Computed values

GaAl2P3 [Cm]; DFT-PBEsol (remark: doubtful: it includes the strain energy of another functional's geometry); total energy with respect to the Imm2-ordered phase -0.263 meV per atom
Ga2AlP3 [Cm]; PBE+D3 (remark: doubtful: it includes the strain energy of another functional's geometry); total energy with respect to the Imm2-ordered phase -0.407 meV per atom
Al3P2As [Cc]; DFT-PBE (remark: doubtful: it includes the strain energy of another functional's geometry); total energy with respect to the Imm2-ordered phase -0.414 meV per atom